{"compound": "bare Si(100), with buckled dimers (p(2×2))", "system": "reaction PCl3 → PCl2* + Cl*, 1.18 nm² cell, gas at 10 Pa", "method": "transition-state theory on HSE06-D3(BJ)//r²SCAN+rVV10", "remark": "r2SCAN+rVV10 missed its lab check on sticking probabilities; an upper limit; no saddle was found", "log10 of the reactive sticking coefficient at 250 °C": 0.0}
{"compound": "gas-phase silylation Ru(C2H5)Cp(CO)2 + SiH4 → Ru(C2H5)(SiH3)(CO)2 + CpH", "method": "transition-state theory with Eckart tunneling on ωB97M-V//ωB97X-D3(BJ)", "remark": "not checked against measurements", "log10 of the per-collision reaction probability at 100 °C in the high-pressure limit": -30.3, "log10 of the per-collision reaction probability at 200 °C in the high-pressure limit": -24.8, "log10 of the per-collision reaction probability at 300 °C in the high-pressure limit": -21.2, "log10 of the per-collision reaction probability at 400 °C in the high-pressure limit": -18.7}